Calculated properties

At the r²SCAN+rVV10 level, the (102) surface of CdGa6As4Se4 (P-42m) shows a surface energy of 0.71 J/m2.

According to r2SCAN, Ba2InPaS6 (P21/c) has a net moment of 0.00 μB/atom.

According to r2SCAN, the ZrHfO(130) surface (Cmmm, #65) has a surface energy of 1.86 J/m2.

At the r2SCAN level, Sr4HgCdSn2 (R-3m) shows a density of 5.70 g/cm³, an energy above competing phases of 10 meV/atom and a cohesive energy of 2.58 eV/atom.

At the r²SCAN+U level, delafossite copper indium oxide (R-3m, #166) shows a shear modulus of 39 GPa and a Young's modulus of 106 GPa.

According to r2SCAN, Ga2Ni4MnHf (R-3m, #166) has a shear modulus of 49 GPa and a Young's modulus of 134 GPa.

According to r²SCAN+rVV10, from the optical spectrum, AgTe3 (R-3m, #166) (wavelength: 633, thickness: 10) has a plasma energy of the free electrons of 6.70 eV.

According to r2SCAN, GaGeO2N (C2/m) has an energy of formation of -1.29 eV/atom.

At the HSE06 with independent particles, at long wavelengths level, BaHfS3 (Pnma) (wavelength: 248) shows a long-wave refractive index by independent particles on HSE06's bands of 2.62 and a long-wave birefringence by independent particles on HSE06's bands of 0.006.

At the r2SCAN level, TlSr2Sm2Ni2O9 (Fmm2) (remark: 4f moments left out) shows a largest atomic moment of 1.23 μB, a magnetisation of 0.00 T, a size of the spin polarisation at Fermi level of 0.00 % and a lead of parallel spins over the best other order of -5 meV per magnetic atom.

According to r2SCAN, Al3Ga2SeI8Br (P1, #1) has a shear modulus of 3 GPa and a Young's modulus of 7 GPa.

According to r²SCAN's bands fitted to HSE06's (with spin-orbit coupling), NiBaO2 (Cmcm, #63) (temperature: 600, bands: hse06, carriers: holes, doping: 19) has a band gap of the bands used, in HSE06 with spin-orbit coupling of 2.61 eV.

At the r2SCAN level, SnBa2 (Fm-3m, #225) (temperature: 300) shows a lattice thermal conductivity along c at 300 K by the Boltzmann equation in r2SCAN of 2.28 W/(m K).

At the HSE06 level, Be2ZnTe3 (Imm2, #44) shows a computed least direct gap of 2.91 eV.

According to r²SCAN+U, WNbAgO6 (F-43m, #216) has a density of 6.80 g/cm³ and an energy above competing phases of 47 meV/atom.

According to r²SCAN+rVV10, Bi3SbS6 (R3) has a net moment of 0.00 μB/atom.

At the r2SCAN level, the (010) surface of LuYO2(O2) (Cm) shows a surface energy of 1.53 J/m2.

At the r2SCAN level, Hf2CS MAX phase shows a density of 11.21 g/cm³, an energy above competing phases of -45 meV/atom, a cohesive energy of 7.31 eV/atom and a states at Fermi level of 0.14 per eV per atom.

At the r²SCAN with the gap of HSE06, with independent particles level, Bi6Ti3O14Te (Pnc2) shows a film's extinction coefficient k at 248 nm of 1.66 and a film's refractive index n at 248 nm of 3.14.

At the r2SCAN level, the ordered Mg2.5Zn0.5Ga(411) surface (I4/mcm, #140) shows a surface energy of 0.73 J/m2.

At the r²SCAN with the gap of HSE06, with independent particles level, Ca5Al2Sb6 (Pbam) (gap: HSE06, wavelength: 365, period: 100, width: 30, height: 100) shows a film's refractive index n at 365 nm of 3.95 and a film's extinction coefficient k at 365 nm of 2.36.

At the HSE06 with spin-orbit coupling where it matters, averaged at 300 K, over all directions level, NbAgS2 (R3m, #160) (carriers: both) shows a mean hole mass in HSE06 of 0.63 mₑ.

At the r2SCAN level, MoNbN (P4/mmm, #123) shows a density of 8.98 g/cm³, a cohesive energy of 6.40 eV/atom and a states at Fermi level of 0.474 per eV per atom.

According to r²SCAN+U, USiO4 (I41/amd) has a computed least direct gap of 1.71 eV.

According to r2SCAN, CsFe3Te3 (P-3) has a largest atomic moment of 3.08 μB, a magnetisation of 0.00 T and a lead of parallel spins over the best other order of -48 meV per magnetic atom.

According to r2SCAN, Zr4Ni3S8 (P3m1, #156) has a density of 4.87 g/cm³, an energy above competing phases of -1 meV/atom and a cohesive energy of 5.49 eV/atom.

According to r²SCAN+rVV10, SrLiB2 (P4/mmm, #123) has a volume of 20.8 Å³/atom.

At the r2SCAN level, ScYLi2Ge2 (P-4m2, #115) shows a density of 4.30 g/cm³, an energy above competing phases of 308 meV/atom, a cohesive energy of 3.65 eV/atom and a states at Fermi level of 0.11 per eV per atom.

At the HSE06 level, AlCdAuLi3As3 (C222_1, #20) shows a net moment of 0.00 μB/atom.

According to r2SCAN, the Ga2ZnHf(111) surface (P4/mmm, #123) has a work function of 4.51 eV.

According to r2SCAN, the AlYF6(10-14) surface (R-3, #148) has a surface energy of 0.94 J/m2.

At the HSEsol level, HfScBaSbS6 (Pc, #7) shows a computed band gap of 2.13 eV.